CF3C(O)O* → CF3CO* + O* on Ir(211) by r2SCAN+rVV10//rev-vdW-DF2 (remark: the same calculation in rev-vdW-DF2 missed its lab check) => activation barrier from the adsorbed reactant 1.21 eV
the reaction Ti(CH3)(Cp)* → Ti(CH3)* + (Cp)* on Si-terminated TiSi(210) (axes b < c < a) by RPBE//rev-vdW-DF2 (remark: the saddle has no imaginary mode on a rigid slab; DFT didn't follow the whole path) => activation barrier from the adsorbed reactant 1.85 eV